Simulation summary

Crystal; Symmetry; Theory; ΔE_f [eV per atom]
monoclinic GaZn2SbN4; Pc, No. 7; r²SCAN+rVV10; -0.22
monoclinic CdCu2SiSeS3; Cm, No. 8; r2SCAN; -0.59
monoclinic V5NbC3; C2/m, No. 12; r2SCAN; -0.47
ZrRuSe; F-43m; r2SCAN; -0.78